First-principles data

trigonal NaCrS2(11-20) surface in P-3m1, 7.0 Å film by HSE03 -> magnetic moment 0.75 μB/atom